DFT results

We ran r²SCAN+rVV10 on a shorted capacitor of tetragonal (P4mm) PbTiO3 (001) between Pt(001) electrodes (25 cation planes thick, ending in PbO, fcc Pt strained to fit the film, abrupt single-domain model, at the interface that the polarization points away from) (remark: not checked against measurements) and found that its number of contacts per unit area between film O and electrode Pt atoms is 6.6 per nm², its shortest contact distance between film O and electrode Pt atoms is 1.98 Å, its interatomic distance averaged over O(film)···Pt(electrode) contacts is 1.98 Å, its number of contacts per unit area between film Pb and electrode Pt atoms is 6.6 per nm², its shortest contact distance between film Pb and electrode Pt atoms is 2.75 Å and its interatomic distance averaged over Pb(film)···Pt(electrode) contacts is 2.75 Å.